Calculated properties

Within r2SCAN meta-GGA, Z phase (NbCrN) (+1.5% shear strain between [100] and [001]) (remark: without LO-TO splitting) is found to have a highest optical phonon frequency at Γ of 574 1/cm.
the magnesium molybdenum selenide MgMoSe4 [P2/c] was studied in WC, where its formation enthalpy equals -0.49 eV/atom.
Within r2SCAN meta-GGA, the strontium silver silicide SrAgSi3 [I4mm] (+2.4% biaxial strain in the (110) plane) (remark: without LO-TO splitting) is found to have a highest optical phonon frequency at Γ of 341 1/cm.
ZrWMo2 [Fm-3m] was studied in PBEsol+DMFT, where its maximum long-time d-shell magnetic moment in the paramagnetic phase equals 0.050 μ_B, its maximum instantaneous local moment of a d shell equals 1.748 μ_B and its mass enhancement factor equals 1.068.
Within r2SCAN meta-GGA, Zn2CdHgS3Se [Pm] (-2.4% biaxial strain in the (001) plane) is found to have a strain-induced change in total energy of 8.276 meV per atom and a mean in-plane stress σ_∥ (positive = tensile) of -2.396 GPa.
Within MACE-MPA-0 (machine-learned potential), SrHfO3 [Cmcm] (on the lattice of SrPtO3) is found to have a lowest Γ-point phonon frequency excluding acoustic modes (imaginary reported as negative) of 58.43 1/cm.
Within PET-OMat-S (machine-learned potential), ordered Hf0.5Ti0.5Al3 [P-6m2] is found to have a bulk modulus of 100 GPa.
Within HSE06 hybrid DFT, HfNb2N [P4/nmm] (+2% biaxial strain in the (001) plane) is found to have a volume of 15.3 A^3/atom.
the lead tin mercury telluride Pb3Sn2HgTe6 [C2/m] was studied in DFT (PBEsol), where its bulk modulus equals 46 GPa.
Within HISS, the zirconium vanadium carbide Zr2VC3 [Immm] is found to have a calculated band gap of 0.00 eV.
the Nb-Mo compound NbMo2 [P4/nmm] was studied in HISS, where its D(E) averaged from about 0.2 eV below to about 0.2 eV above E_F equals 0.340 states/eV per atom.
BeZnGeSiAs4 [I-4] was studied in HSE06 hybrid DFT, where its elastic stiffness constant C13 equals 51.51 GPa, its elastic stiffness constant C33 equals 128.4 GPa, its elastic stiffness constant C44 equals 65.43 GPa, its ν_VRH equals 0.221, its polycrystalline P-wave velocity equals 5.547 km/s and its transverse elastic wave velocity in the polycrystal equals 3.318 km/s.
HfMoGe [Pnma] was studied in SevenNet-l3i5 (machine-learned potential), where its lowest Γ-point phonon frequency excluding acoustic modes (imaginary reported as negative) equals 68.43 1/cm.
Cd5S3Se2 [R-3m] was studied in AM05, where its D(E) averaged from about 0.2 eV below to about 0.2 eV above E_F equals 0.135 states/eV per atom.
the vanadium iron antimonide VFeSb [P63/mmc] (-1.5% uniaxial strain along [1-100]) was studied in DFT (PBEsol), where its unit-cell parameter a equals 4.299 angstrom, its cell length c equals 5.207 angstrom, its density equals 8.999 g cm⁻³, its mean distance to the closest neighbouring atom equals 2.525 angstrom, its minimum first-shell coordination distance d_min of Sb equals 2.486 angstrom and its largest Sb–ligand distance in the first coordination shell equals 2.825 angstrom.
Within PET-MAD-S 1.6 (machine-learned potential), TiGe3C4 [P3m1] is found to have an elastic stiffness constant C44 of 76.40 GPa, a ν_VRH of 0.229, a polycrystalline P-wave velocity of 7.620 km/s, a transverse elastic wave velocity in the polycrystal of 4.520 km/s and a θ_D from the mean sound velocity of 645.9 K.